formula  system  theory  net spin magnetic moment ms at defect charge -2 [μ_B]  net spin magnetic moment ms at defect charge -3 [μ_B]  net spin magnetic moment ms at defect charge -4 [μ_B]
ferroelectric orthorhombic HfO2  strontium–titanium defect pair (SrHf–TiHf)  HSE06  0  1  2